We ran DFT (r2SCAN) on Co4Rh4Si (I4/mmm) and found that its magnetization M is 1.13 μB/atom.